DFT results

* trigonal Cd8SSe3Te4 [P3m1], As_Se center (site 2 of 3), substitution level 1/9: MACE-MPA-0 (machine-learned potential) substitution energy E_sub 1.24 eV
* tetragonal Ru4Al3B2 [P4/mmm], Ga_Al center (next to 2 Al, 4 B and 8 Ru), substitution level 1/12: DFT (PBEsol) substitution energy E_sub 1.21 eV
* tetragonal La3YIn4 [P4/mmm], Cd_In center (8-fold site), substitution level 1/16: vdW-DF2 (remark: doubtful: it includes the strain energy of another functional's geometry) substitution energy E_sub 0.16 eV
* inverse Heusler Mn2CoGa [F-43m], In substituting for Mn (next to 4 Co and 4 Mn), 1 in 16: DFT (PBEsol) (remark: doubtful) substitution energy E_sub 1.82 eV
* zinc-blende CdSe, Pb_Cd center, substitution level 1/16: r2SCAN+rVV10 substitution energy E_sub 0.94 eV
* monoclinic SrZn3 [C2/m], Al_Zn center (site 3 of 3), substitution level 1/27: PET-MAD-S 1.6 (machine-learned potential) substitution energy E_sub -0.12 eV
* PtN2 [Pa-3], Cr substituting for Pt, 1 in 8: DFT-LDA (remark: doubtful: it includes the strain energy of another functional's geometry) substitution energy E_sub 0.01 eV
* tetragonal Hf3Co2Cu [P4/mmm], Cd_Cu center, substitution level 1/4: DFT (PBEsol) (remark: doubtful: the cells may be in different spin or electronic states, so their differences needn't come from the stated change) substitution energy E_sub 0.79 eV